At the DFT-r2SCAN level, a Zn atom (bonded to 4 O at 1.85 to 2.10 Å) in low-density a-InGaZnO₄ (ρ = 5.24 g/cm³) (defect-free, melt-quenched sample 4) (remark: such values missed their lab check; a learned potential made the glass) shows a C_Q(⁶⁷Zn) of 28.7 MHz and an EFG tensor asymmetry of 0.86.
At the LAK on r²SCAN geometries level, a Zn atom (bonded to 4 O; 3.78 Å from the defect) at an O vacancy holding two H (charge 0; as two H on metals; the missing O was bonded to 1 In, 2 Ga and 1 Zn; nearest metals Zn at 1.9 Å, Ga at 2.0 Å, In at 2.2 Å, Ga at 3.0 Å and Ga at 3.2 Å) in a-In–Ga–Zn–O with cation ratio In:Ga:Zn = 1:2:1 (remark: such values missed their lab check; a learned potential made the glass; includes a lasting rearrangement of the glass) shows a C_Q(⁶⁷Zn) of -11.3 MHz.
At the LAK on r²SCAN geometries level, a Zn atom (bonded to 3 O; to 4 O without the defect; 3.72 Å from the defect) at an O vacancy holding one H (charge -1; as H on metal; the missing O was bonded to 3 In and 1 Zn; nearest metals Zn at 1.9 Å, In at 2.2 Å, In at 2.6 Å, In at 3.1 Å and Zn at 3.7 Å) in a-In–Ga–Zn–O with cation ratio In:Ga:Zn = 1:1:2 (remark: such values missed their lab check; a learned potential made the glass; metals trap two of the electrons, and in HSE06 such forms are almost never as stable as charge +1; includes a lasting rearrangement of the glass) shows a C_Q(⁶⁷Zn) of 42.7 MHz.
According to LAK on r²SCAN geometries, a Zn atom (neighbours O at 1.96, 1.99 and 2.01 Å; H at 1.78 Å; nearest metal Zn at 2.80 Å; 1.78 Å from the defect) at an O vacancy holding one H (charge +1; as H on metal; the missing O was bonded to 1 In and 3 Zn; nearest metals In at 1.9 Å, Zn at 2.0 Å, Zn at 2.0 Å, Zn at 2.3 Å and Zn at 3.4 Å) in amorphous In-Zn oxide (In:Zn = 1:3) (remark: such values missed their lab check; a learned potential made the glass; includes a lasting rearrangement of the glass) has a C_Q(⁶⁷Zn) of 14.8 MHz and an EFG tensor asymmetry of 0.27.
According to DFT-r2SCAN, a Zn atom (bonded to 5 O; 3.52 Å from the defect) at an O vacancy holding one H (charge +1; as H on metal; the missing O was bonded to 1 In, 1 Ga and 1 Zn; nearest metals In at 1.8 Å, Zn at 2.5 Å, Ga at 2.6 Å, In at 3.2 Å and Zn at 3.4 Å) in amorphous In-Ga-Zn oxide (In:Ga:Zn = 1:1:4) (remark: such values missed their lab check; a learned potential made the glass; the sign means little, as η is near 1) has a C_Q(⁶⁷Zn) of 22.8 MHz and an EFG tensor asymmetry of 0.95.
According to DFT-r2SCAN, a Zn atom (bonded to 4 O; 2.90 Å from the defect) at interstitial H (charge +1; as a hydroxyl; nearest metals In at 2.6 Å, In at 2.7 Å, Zn at 2.9 Å, In at 3.2 Å and In at 3.3 Å) in a-In–Ga–Zn–O with cation ratio In:Ga:Zn = 4:2:3 (remark: such values missed their lab check; a learned potential made the glass) has a C_Q(⁶⁷Zn) of 37.2 MHz and an EFG tensor asymmetry of 0.33.
According to HSE06 on r²SCAN geometries, a Zn atom (bonded to 4 O; 3.19 Å from the defect) at an O vacancy holding one H (charge +1; as H on metal; the missing O was bonded to 1 In and 2 Zn; nearest metals Zn at 1.9 Å, In at 2.1 Å, Zn at 2.4 Å, Zn at 3.0 Å and Zn at 3.0 Å) in a-In–Ga–Zn–O with cation ratio In:Ga:Zn = 1:3:6 (remark: such values missed their lab check; a learned potential made the glass) has a C_Q(⁶⁷Zn) of -21.4 MHz.